Q: What does MACE-MPA-0+D3(BJ) (machine-learned potential) give for BaO6PbZr2 (space group Amm2, No. 38)?
A: The volume per atom is 15.1 Å^3/atom.